crystal & method & remark & result \\
\hline
gas-phase reaction ZrCl3(OiPr) → ZrHCl3 + Me2CO & transition-state theory on r2SCAN-D4//PBE0-D3(BJ) & not checked against measurements; the saddle lies below the separated products; a structure keeps a stray imaginary mode & log10 of the high-pressure rate constant in s⁻¹ (400 °C) -1.5 \\
gas-phase reaction ZnMe(OEt) → ZnHMe + MeCHO & transition-state theory on CCSD(T)//PBE0-D3(BJ) & not checked against measurements & log10 of the high-pressure rate constant in s⁻¹ (200 °C) -2.7; log10 of the high-pressure rate constant in s⁻¹ (300 °C) 0.2; log10 of the high-pressure rate constant in s⁻¹ (400 °C) 2.2 \\